Simulation summary

amorphous SiO2 of ordinary density, built by bond switching, reaction Si-O + HF → Si-F + H-O of one molecule with one Si-O bond, at one 1.62 Å bond picked for a low transition state, with the attacked Si bonded to 4 O, and the leaving O to 2 Si at an angle of 122° to the bond by PBE0-D3(BJ) on r2SCAN+rVV10 geometries (remark: the glass is a bond-switching model) => computed Eg (Γ point, unreacted cell without the molecule) 8.31 eV, computed Γ-point band gap of the supercell in the pre-reaction complex 8.29 eV